bare Mo(100) following bromine adsorption, 10.1 × 10¹⁴ cm⁻² Br added, 0.79 nm² cell by RPBE//r2SCAN+rVV10 (remark: r2SCAN+rVV10 missed its lab check on level shifts; r2SCAN+rVV10's magnetism here may be an artefact) => electron work function 4.45 eV, change in work function from the unmodified surface 0.54 eV
monoclinic Ga2O3, complex of a substitutional Ge impurity at the Ga site and a substitutional Ca impurity at the Ga site, charge +1, spin 1/2, on the Ga site with 4 O at a mean 1.84 Å and the Ga site with 6 O at a mean 2.00 Å, about C1 symmetry, nucleus: Ca with 6 O at 2.18 to 2.31 Å, part of the defect, 2.31 Å from the atom with the most spin by DFT-HSE06 (remark: the isotropic part lacks core polarization) => A_iso(⁴³Ca) 2.27 MHz, anisotropic ⁴³Ca hyperfine constant b (A∥ = a + 2b) -0.37 MHz
hydroxylated α-Al2O3(0001) surface with 15.3 bridging OH groups per nm², W atom (in F4W; bonded to 4 F, and to 3 O of the surface) of the adsorbed product of the step O-H* + O-WF5* → (O)2WF4* + HF (earlier: WF6 binds at O-H and loses F as HF), coverage 0.73 per nm² by r2SCAN+rVV10 (remark: the product may have lower forms) => distance from W to its nearest bonded F neighbour 1.88 Å, maximum W–F bond length 1.91 Å, minimum adsorbate–substrate bond length d(W–O) 1.89 Å, W-O bond length to surface (max) 2.26 Å, z coordinate relative to the highest non-hydrogen atom of the slab without adsorbate 1.4 Å
HfCp(NMe2)3 adsorbed on α-cristobalite SiO2(101) with 4.9 F per nm², coverage 0.61 per nm², intact by RPBE-D3//r2SCAN+rVV10 (remark: not checked against measurements) => E_ads (negative for stable adsorption) -0.57 eV
monoclinic HfO2 (space group P21/c), La on Hf's site next to Y on Hf's site, charge -1, spin 1/2, about C1 symmetry by PBEsol on HSE06 geometries (remark: this charge is never the stable one) => net unpaired spin on all hafnium atoms combined -0.01 electrons, net unpaired spin on all lanthanum atoms combined 0.04 electrons, net unpaired spin on all oxygen atoms combined 0.97 electrons, net unpaired spin on all yttrium atoms combined -0.01 electrons
transformation of SiF3(NHCH3) plus H2O into CH3(NH2) plus SiF3(OH) under aqueous conditions, undissociated molecules at 1 mol/L in pure water, no explicit solvent by ωB97M-V/SMD//B3LYP-D4 (remark: checked against only a few measurements) => G(products) − G(reactants) at 25 °C -38.4 kJ/mol, electronic reaction energy -28.3 kJ/mol
OZn, complex of a substitutional Na impurity at the Zn site and a substitutional Ag impurity at the Zn site, charge -1, spin 1/2, about Cs symmetry, nucleus: O with 4 Zn at 1.96 to 1.98 Å, 4.9 Å from the atom with the most spin, mean of 2 alike by r2SCAN on HSE06 geometries (remark: sensitive to the k-mesh) => electric quadrupole interaction constant eQV_zz/h of O-17 0.46 MHz, Voronoi atomic spin population ρ 0.009 electrons
pristine Co(0001), N atom (bonded to 2 N, and to Co of the surface) of intact adsorbed benzotriazole, coverage 1.19 per nm² by PBEsol ΔSCF on r2SCAN+rVV10 geometries (remark: its lab check passed, but had no case like this) => N 1s binding energy (referenced to the Fermi level, calibrated to one measured line) 399.63 eV
orthorhombic (Pca2_1) HfO2(001) ferroelectric capacitor with Ti-terminated TiN(111) electrodes at zero bias, 8 cation planes thick, rock-salt TiN strained to fit the film, abrupt single-domain model, polarization counted from cubic fluorite, with 1/2 O removed and 1/2 N added for each outermost cation at its top interface, polarized away from the top interface by RPBE on r2SCAN+rVV10 geometries (remark: not checked against measurements) => n-type Schottky barrier shift at the top interface with respect to the stoichiometric case 0.39 eV
4H-CSi (space group No. 186), substitutional Cl impurity at the C site, 4H polytype, hexagonal (h) C site, neutral, 1 unpaired electron by DFT-PBEsol (remark: from a small supercell, whose images affect the defect strongly) => nearest-neighbor Cl–Si distance (2 Si atoms) 2.22 Å, Cl–Si bond-stretching force constant (2 nearest Si neighbours) 3.9 eV/Å², interatomic distance r(Cl–Si) to the 3rd closest Si atom 2.47 Å, Cl–Si bond-stretching force constant k (3rd closest Si atom) 1.1 eV/Å², Cl–Si distance (4th nearest Si atom) 2.54 Å, Cl–Si stretching force constant for the 4th nearest Si atom 1.0 eV/Å²
O-covered Ir(111) (0.25 ML, fcc sites, 2×2), Cl atom (bonded to Ta; Cl-Ta 2.34 Å) of intact adsorbed TaCl5, coverage 0.98 per nm² by RPBE ΔSCF on r2SCAN+rVV10 geometries (remark: not checked against measurements; at best metastable, as a reacted form is lower; a bond of the surface opens) => ΔE_B(Cl 2p3/2) + Φ(adsorbate-free surface), relative to the average over 5 Cl bonded to Ta in gaseous TaCl5 -2.79 eV
SiH3CH3* → CH3* + SiH3* step on a mixed Co/Si-terminated CoSi(100) slab carrying 8.5 co-adsorbed Cl per nm², 1.17 nm² cell by optB88-vdW//rev-vdW-DF2 (remark: the same calculation in rev-vdW-DF2 missed its lab check on clean surfaces' barriers; the saddle has no imaginary mode on a rigid slab; the layer rearranges into a higher form than its reference, and a lower one may exist; it binds differently on the clean surface; the clean surface's value is doubtful) => ΔE_a,app (covered − clean), with gas-phase reference states 3.17 eV
WO2Cl2(ads) → WO2Cl(ads) + Cl(ads) on WSi2(112) (tetragonal, Si termination, W precoverage 18.5 nm⁻²), 1.24 nm² cell by rev-vdW-DF2 (remark: the surface itself rearranges; the layer is metastable) => W-Cl bond length in the transition state (breaking bond) 4.35 Å, transition-state imaginary-mode wavenumber with immobile slab atoms, sign dropped 17 1/cm, net Bader charge on the adsorbate in the activated complex -1.91 e, zero-point energy correction to the forward activation energy -0.01 eV
GaAlSb2 (space group P-4m2), Ta on Ga's site, an ordered alloy by r2SCAN+rVV10 with HSE06 band edges => highest stable defect charge state 1 e, lowest charge state that is stable 0.00 e
RuTi (space group No. 221), interstitial Cl (Cl_i) diffusion, under 1 bar each of HCl and H2, as if the solution stayed dilute and no compound formed by PBEsol + harmonic transition-state theory on rescaled r2SCAN geometries and vibrations (remark: not checked against measurements) => log10 permeability in atoms/(m·s) at 100 °C -76.5, log10 permeability in atoms/(m·s) at 400 °C -34.7, log10 permeability in atoms/(m·s) at 800 °C -15.3
reactant complex of the gas-phase ligand exchange Rh(acac)(cod) + Al(CH3)2Cl → Rh(cod)Cl + Al(acac)(CH3)2, singlet; acac: acetylacetonate, cod: 1,5-cyclooctadiene by ωB97X-D3(BJ) => length of the Rh–O bond that is cleaved in the reaction 2.11 Å, MBO(Rh–O) for the bond broken during the reaction 0.47, length of the Al–Cl bond that is cleaved in the reaction 2.20 Å, MBO(Al–Cl) for the bond broken during the reaction 0.87, Rh–Cl distance (bond formed in the reaction) 2.89 Å, Mayer bond order of the Rh–Cl bond formed in the reaction 0.23